Calculated properties

| Compound | Symmetry | System | measured | Theory | Result |
|---|---|---|---|---|---|
| monoclinic ZrInLiSe3 | P21/m | - | - | DFT-HSE06 | computed smallest direct gap 0.953 eV; hole mass (harmonic mean over directions) 0.439 m_e |
| Cu2Sb-type AlMnGe | P4/nmm | (110) in-plane biaxial strain of +1% | unstrained AlMnGe (Cu2Sb type, P4/nmm): saturation moment per atom = 0.567 μB | HSE12 | magnetic moment 1.26 μB per atom |